reaction CHCHCHCHCCHCH* → CHCHCHCHC* + C2H2* on Al/Cu-terminated η2-CuAl(001) (axes b < c < a) by RPBE//rev-vdW-DF2 (remark: the surface itself rearranges; only an estimate, as no saddle converged) → barrier height from the adsorbed reactant to the transition state 1.98 eV
reaction Hf(NH3)Cp2Cl* → Hf(NH3)Cp2* + Cl* on Hf/N-terminated HfN(100) by optB88-vdW//rev-vdW-DF2 (remark: the same calculation in rev-vdW-DF2 missed its lab check) → barrier height from the adsorbed reactant to the transition state 0.36 eV